| Crystal | Case | Theory | Remark | Result |
|---|---|---|---|---|
| zircon-type ZrSiO4 | P-for-Si substitution complexed with a P-for-Si substitution, q = 0, point group Cs | HSE06 at r²SCAN's lattice | the structure may be metastable in r2SCAN | mean distance from P to 4 O neighbours (for the defect's P with the shorter distance to its nearest O) 1.540 Å; mean distance from P to 3 O neighbours (for the defect's P with the longer distance to its nearest O) 1.576 Å |
| zircon-type hafnium(IV) silicate | P-for-Si substitution complexed with a P-for-Si substitution, q = 0, point group C1 | r2SCAN | the structure may be metastable in r2SCAN | mean distance from P to 4 O neighbours (for the defect's P with the shorter distance to its nearest O) 1.539 Å; mean distance from P to 3 O neighbours (for the defect's P with the longer distance to its nearest O) 1.582 Å; net spin moment 0 μB |